Calculated properties

Calculations on Sc₄ZrFe₅ (P4/mmm) (at 6 GPa) with DFT (PBEsol) (remark: doubtful) yield a spin polarization ratio near the Fermi energy of -54.78 %.

With DFT (PBEsol), we obtain for MnCdAl2 (I4/mmm) (remark: not the ground state; doubtful) a spin polarization ratio near the Fermi energy of 17.23 % and a magnetocrystalline anisotropy energy (MAE, easy axis positive) of -0.039 meV per atom.

Calculations on Nb₃VS₆Se₂ (P3m1) with rVV10 (remark: doubtful: a missing or small moment may come from starting with too little spin, or none) yield a spin polarization ratio near the Fermi energy of -4.33 %.

With r2SCAN meta-GGA, we obtain for Ba₂CoB₂O₆ (R3̄m) (+3.6% biaxial strain in the (0001) plane, other dimensions held) a spin polarization ratio near the Fermi energy of -100 %, a maximum atom-resolved spin moment of 2.689 μB and a direction-averaged in-plane stress σ_ip (positive for tension) of 10.52 GPa.

With DFT (PBEsol), we obtain for LaCeNi₂Bi₂ (P4̄m2) a spin polarization ratio near the Fermi energy of 76.90 % and a maximum atom-resolved spin moment of 0.675 μB.

As measured, unstrained CoNi3 (Fm-3m) has an ordered moment of 1.9 μB (for Co, neutron diffraction). With HSE06 hybrid DFT, we obtain for CoNi₃ (P6̄m2) (+1% biaxial strain in the (0001) plane) a spin polarization ratio near the Fermi energy of -55.09 % and a maximum atom-resolved spin moment of 2.152 μB.

With r2SCAN meta-GGA, we obtain for CoPd₅ (Cmmm) (at 2.5 GPa) a spin polarization ratio near the Fermi energy of -47.37 % and a maximum atom-resolved spin moment of 2.334 μB.

Calculations on FeRu₅Si₄ (P4/mmm) with AM05 (remark: not the ground state) yield a spin polarization ratio near the Fermi energy of -6.73 % and a maximum atom-resolved spin moment of 2.901 μB.